Computed values

amorphous HfO2 on amorphous SiO2, Hf atom (bonded to 7 O at 2.02 to 2.71 Å; bonded to the added O; 1.6 Å into the amorphous HfO2 from the interface) at interstitial O (charge 0; 1.8 Å into the amorphous HfO2 from the interface) in a stack by HSE06 (remark: one small model of the interface; includes a wider rearrangement of the stack; atoms move off their sites) => q_Hf (IAO, ground state) 1.58 e